Crystal  Space group  Method  Result
orthorhombic MnSbO$_{4}$  Pbcn, orthorhombic  r2SCAN+U  a-axis electron effective mass 1.6 m0; conduction-band effective mass along c 1.6 m0; m$_{e}$*[010] 3.0 m0
monoclinic K$_{3}$Tl$_{3}$AgBr$_{8}$  C2/m, monoclinic  r2SCAN+rVV10  m$_{e}$*[010] 9.1 m0; conduction-band effective mass normal to the (001) plane 25 m0; a-axis electron effective mass 41 m0
monoclinic GeAs$_{2}$O$_{4}$  P2$_{1}$/c, monoclinic  r2SCAN  conduction-band effective mass at 7° from the c axis 0.73 m0; m$_{e}$* at 7° from the (100) plane normal 1.4 m0; m$_{e}$*[010] 2.1 m0
rhombohedral AcFe$_{3}$(BO$_{3}$)$_{4}$  R32, rhombohedral  r2SCAN+U  m$_{n}$* parallel to the (001) plane 50 m0